gas-phase reaction Si(NCO)4 + H2O → Si(NCO)3(OH) + HNCO by ωB97M(2)//PBE0-D3(BJ) (remark: not checked against measurements; the barrier from the reactants' complex may be much higher) -> ΔH^‡ at 298 K for one step, referenced to isolated reactants 106.8 kJ mol⁻¹